Simulation summary

Within r2SCAN+rVV10, Ac₂BaGeSe₂ in Pmma is found to have an E_form of -1.9 eV per atom.
CuInS₃Zr in Cmcm was studied in r2SCAN+rVV10, where its E_form equals -1.1 eV per atom.
Within r2SCAN+U+rVV10, Ba₃NiO₄ in R-3 is found to have an E_form of -2.4 eV per atom.
Within r2SCAN+rVV10, InS₆Sb₃ in Cmc2₁ is found to have an E_form of -0.3 eV per atom.